Task: estimate the PBEsol result for Rh on Al's site in Al3Sc (space group Pm-3m) (remark: not checked against measurements).
Answer: formation energy relative to that of Rh's most stable site (extreme Al-rich limit, where a native defect costs no energy) 0.38 eV, formation energy relative to that of Rh's most stable site (extreme Sc-rich limit, where a native defect costs no energy) 0.00 eV and formation energy relative to that of Rh's most stable site (chemical potentials midway between their two extremes) 0.00 eV

Task: estimate the r2SCAN result for a substitutional Rh impurity at the Si site in NiSi (space group Pnma) (remark: not checked against measurements).
Answer: formation energy relative to that of Rh's most stable site (extreme Ni-rich limit, where a native defect costs no energy) 1.02 eV, formation energy relative to that of Rh's most stable site (extreme Si-rich limit, where a native defect costs no energy) 5.23 eV and formation energy relative to that of Rh's most stable site (chemical potentials midway between their two extremes) 3.12 eV

Task: estimate the RPBE result for a substitutional Rh impurity at the Ti site in TiSi2 (space group Fddd) (with a the shortest axis and c the longest) (remark: not checked against measurements).
Answer: formation energy relative to that of Rh's most stable site (extreme Ti-rich limit, where a native defect costs no energy) 0.52 eV, formation energy relative to that of Rh's most stable site (extreme Si-rich limit, where a native defect costs no energy) 0.00 eV and formation energy relative to that of Rh's most stable site (chemical potentials midway between their two extremes) 0.00 eV

Q: What does r2SCAN give for Rh on Al's site in CuAl2 (space group I4/mcm) (remark: not checked against measurements)?
A: The formation energy relative to that of Rh's most stable site (extreme Cu-rich limit, where a native defect costs no energy) is 0.43 eV, the formation energy relative to that of Rh's most stable site (extreme Al-rich limit, where a native defect costs no energy) is 1.76 eV and the formation energy relative to that of Rh's most stable site (chemical potentials midway between their two extremes) is 1.09 eV.